First-principles data

Calculations on Nb₂CN in P4/mmm, tetragonal (+1.5% shear strain between [001] and [110]) with r2SCAN (remark: doubtful: the differences between the cells may be largely numerical noise or rounding) yield a density of states within about 0.2 eV of the Fermi energy of 0.433 states/eV per atom.
Calculations on Ag₃In₃Sn₂ intermetallic in Pmm2, orthorhombic (at 4 GPa) with LAK yield a density of states within about 0.2 eV of the Fermi energy of 0.344 states/eV per atom.